We ran PBEsol ΔSCF on r²SCAN+rVV10 geometries on a C atom (bonded to H and 2 C; one of 4 alike) of intact adsorbed MgCp2 on amorphous SiO<sub>2</sub> with 4.1 OH groups/nm² (surface concentration Γ = 0.69 nm⁻²) (remark: its lab check passed, but had no case like this; one small patch, and a learned potential made the glass; the surface is metastable, as it has a lower form; partly dissociated, with a bond stretched by over 18%) and found that its binding energy E<sub>b</sub> of the carbon 1s level with respect to the vacuum level of the surface without adsorbates (calibrated to one measured line) is 288.83 eV.
We ran HSE06 ΔSCF on r²SCAN+rVV10 geometries on a C atom (bonded to 2 H and 2 C; one of 2 alike) of intact adsorbed BuNH2 on amorphous Al<sub>2</sub>O<sub>3</sub> with 7.2 OH groups/nm² (surface concentration Γ = 0.90 nm⁻²) (remark: one small patch, and a learned potential made the glass; the surface is metastable, as it has a lower form) and found that its binding energy E<sub>b</sub> of the carbon 1s level with respect to the vacuum level of the surface without adsorbates (calibrated to one measured line) is 290.41 eV.
When a C atom (in C5H7CuO2; bonded to H and 2 C, and to Ru of the surface) of the adsorbed product of the step Cu(acac)2 → Cu(acac)* + acac* on bare Ru(0001) (coverage 0.99 per nm²) is calculated with r²SCAN ΔSCF on r²SCAN+rVV10 geometries (remark: its lab check passed, but had no case like this; the product may have lower forms), the binding energy of the C 1s photoemission line (zero at the Fermi level, calibrated using one measured line) is 284.09 eV.
When a C atom (bonded to 3 H and Al, and to Hf of the surface) of intact adsorbed AlMe3 on amorphous HfO<sub>2</sub> with 6.7 OH groups/nm² (surface concentration Γ = 0.84 nm⁻²) is calculated with r²SCAN ΔSCF on r²SCAN+rVV10 geometries (remark: its lab check passed, but had no case like this; one small patch, and a learned potential made the glass; a bond of the surface opens), the binding energy E<sub>b</sub> of the carbon 1s level with respect to the vacuum level of the surface without adsorbates (calibrated to one measured line) is 288.35 eV.
When a C atom (in C2H5; bonded to 3 H and C; one of 2 alike) of reacted GaEt3 (split into C2H5Ga (on Ni) and 2 × C2H5 (on Si)) on clean NiSi(010) (Pnma setting, b the shortest axis) (surface concentration Γ = 0.89 nm⁻²) is calculated with r²SCAN ΔSCF on r²SCAN+rVV10 geometries (remark: its lab check passed, but had no case like this; the thin slab distorts; the surface is metastable, as it has a lower form; other products may be lower), the binding energy of the C 1s photoemission line (zero at the Fermi level, calibrated using one measured line) is 284.40 eV.
We ran PBEsol ΔSCF on r²SCAN+rVV10 geometries on a C atom (bonded to H and 2 C, and to 3 Mo of the surface; one of 2 alike) of intact adsorbed RuCp2 on clean Mo(110) surface (surface concentration Γ = 0.89 nm⁻²) (remark: its lab check passed, but had no case like this; partly dissociated, with a bond stretched by over 18%) and found that its binding energy of the C 1s photoemission line (zero at the Fermi level, calibrated using one measured line) is 284.75 eV.
We ran r²SCAN ΔSCF on r²SCAN+rVV10 geometries on a C atom (bonded to 3 H and N; C-N 1.36 Å; one of 2 alike) of intact adsorbed HfCp(NMe2)3 on 0.25 ML O(fcc)/Ir(111)-(2×2) (surface concentration Γ = 0.98 nm⁻²) (remark: its lab check passed, but had no case like this) and found that its binding energy of the C 1s photoemission line (zero at the Fermi level, calibrated using one measured line) is 284.72 eV.
We ran r²SCAN ΔSCF on r²SCAN+rVV10 geometries on a C atom (bonded to 3 H and N; one of 2 alike) of intact adsorbed SiH3(NMe2) on clean Si(100)-p(2×2) surface with asymmetric dimers (surface concentration Γ = 0.85 nm⁻²) (remark: its lab check passed, but had no case like this; at best metastable, as a reacted form is lower) and found that its binding energy E<sub>b</sub> of the carbon 1s level with respect to the vacuum level of the surface without adsorbates (calibrated to one measured line) is 290.99 eV.
We ran RPBE ΔSCF on r²SCAN+rVV10 geometries on a C atom (bonded to 3 H and N; one of 4 alike) of intact adsorbed SiMe2(NMe2)2 on bare Rh(111) (coverage 1.01 per nm²) (remark: its lab check passed, but had no case like this) and found that its binding energy of the C 1s photoemission line (zero at the Fermi level, calibrated using one measured line) is 285.63 eV.
We ran PBEsol ΔSCF on r²SCAN+rVV10 geometries on a C atom (bonded to H, 2 C and Ru, and to Si of the surface) of intact adsorbed RuCp2 on bare (0001)-oriented β-Si<sub>3</sub>N<sub>4</sub> surface (surface concentration Γ = 0.67 nm⁻²) (remark: its lab check passed, but had no case like this; the surface is metastable, as it has a lower form; partly dissociated, with a bond stretched by over 18%) and found that its binding energy E<sub>b</sub> of the carbon 1s level with respect to the vacuum level of the surface without adsorbates (calibrated to one measured line) is 291.02 eV.